Computed values

DFT-r2SCAN predicts that an O atom (bonded to 1 In, 1 Ga and 1 Zn; 3.41 Å from the defect) at an O vacancy holding one H (charge -1; as H on metal; the missing O was bonded to 1 Ga and 2 Zn; nearest metals Ga at 1.8 Å, Zn at 2.3 Å, Zn at 2.7 Å, In at 3.1 Å and Ga at 3.8 Å) in InGaZnO₄ in a low-density amorphous state at 4.75 g/cm³ (remark: such values missed their lab check; a learned potential made the glass; metals trap two of the electrons, and in HSE06 such forms are almost never as stable as charge +1) has a ¹⁷O quadrupole coupling constant (C_Q) of 4.58 MHz and an electric field gradient asymmetry parameter of 0.53.